Li<sub>2</sub>HfCl<sub>6</sub> (space group R-3, rhombohedral), -2% uniaxial strain along [11-20]
functional: DD-r2SCANH
theoretical smallest direct gap: 7.492 eV

TaNb<sub>2</sub>IrNi<sub>2</sub> (space group I4/mmm, tetragonal)
functional: GGA-PBEsol
longitudinal speed of sound in a polycrystal: 5.089 km/s
transverse speed of sound in a polycrystal: 2.436 km/s
elastic Debye temperature: 334.5 K

Ba<sub>4</sub>Hf<sub>3</sub>ZrO<sub>12</sub> (space group P4/mmm, tetragonal)
functional: MN12-SX
theoretical band gap: 5.12 eV

HfTiSe<sub>2</sub>Te<sub>2</sub> (space group Pm, monoclinic), on the lattice of HfZrSe2Te2
functional: optB88-vdW
theoretical band gap: 0.00 eV

LaIrZn (space group P-6m2, hexagonal), +2.4% uniaxial strain along [1-100], other dimensions held
functional: PET-MAD-S 1.6 (machine-learned potential)
remark: without LO-TO splitting
highest zone-center phonon frequency: 189 cm-1

Lu<sub>2</sub>BiSbO<sub>6</sub> (space group R3, rhombohedral), +1% biaxial strain in the (0001) plane, other dimensions held
functional: r²SCAN
remark: doubtful; without LO-TO splitting
highest zone-center phonon frequency: 693 cm-1

D019 Ti3Sn (space group P63/mmc)
functional: HSE
volume: 17.6 Å³/atom

MgCdZnO<sub>3</sub> (space group R3m, rhombohedral)
functional: SevenNet-l3i5+D3(BJ) (machine-learned potential)
remark: without LO-TO splitting
highest zone-center phonon frequency: 572 cm-1